Computed values

Formula, Symmetry, System, Theory, Remark, Result
amorphous Ta3N5, -, "reaction Ta-N + H2S → Ta-SH + H-N of one molecule with one Ta-N bond, at one 2.06 Å bond picked for a low transition state, with the attacked Ta bonded to 6 N, and the leaving N to 3 Ta at angles of 100° and 144° to the bond", r2SCAN on r2SCAN+rVV10 geometries, the same calculation in r2SCAN+rVV10 missed its lab check on reaction energies; a learned potential made the glass; other bonds change too; the search is unsure in glasses with a metal; the molecule falls apart with no barrier; includes a lasting rearrangement of the glass; the search may have missed a lower form, "ΔE_rxn (vs. free molecule + empty glass, negative = favourable) 1.05 eV"
hydroxylated α-Al2O3(0001) slab carrying 15.3 bridging OH groups per square nanometre, -, "reaction O-H* + Sn(iPr)(NMe2)3 → O-Sn(iPr)(NMe2)2* + HNMe2 (first ligand exchange), 1.37 nm² surface cell", r2SCAN+rVV10, the saddle may be that of another motion, "Δμ_⊥ per cell (TS minus unreacted surface, positive toward vacuum) 0.44 e Å; Hirshfeld charge at the TS geometry of the H atom taking part in the reaction 0.09 e; Hirshfeld charge at the TS geometry of the Sn atom taking part in the reaction 0.67 e; Hirshfeld charge at the TS geometry of the N atom taking part in the reaction -0.06 e"
rutile TiO2, P42/mnm, "Y on Ti's site, charge 0, spin 1/2, about C1 symmetry", PBEsol on HSE06 geometries, -, integrated spin density summed over all O sites 1.10 electrons; integrated spin density summed over all Ti sites -0.10 electrons; integrated spin density summed over all Y sites 0.00 electrons
Si2CN4 (silicon carbodiimide nitride), Aea2, gold atom occupying a silicon lattice site (AuSi), r2SCAN, this charge state isn't settled, minimum Au–N interatomic distance in charge state -2 2.03 Å; magnitude of the Au displacement from its lattice site for defect charge -2 0.76 Å; minimum Au–N interatomic distance in charge state -3 2.06 Å; magnitude of the Au displacement from its lattice site for defect charge -3 1.11 Å